SCAN0 gives ordered ZnGe$_{0.5}$Si$_{0.5}$Sb$_{0.5}$P$_{1.5}$ (P1) a calculated band gap of 2.26 eV. DFT-LDA predicts that Mg2SnTe2Se2 (P2) (at 6 GPa) has a calculated band gap of 0.00 eV.